Computed values

- Na2CuFeO4 (space group C2/m): r2SCAN+U mass per unit volume 4.61 g cm⁻³
- NaNiInF6 (space group No. 150): r2SCAN+U (remark: the magnetic order is undecided) total magnetic moment per atom 0.07 Bohr magnetons per atom